Calculated properties

When As3HfLa2Rh4 (space group P-4m2) is calculated with r2SCAN, the E_f is -1.07 eV per atom.
When Mg4Sc5Y (space group P4/mmm) is calculated with r2SCAN, the E_f is -0.01 eV per atom.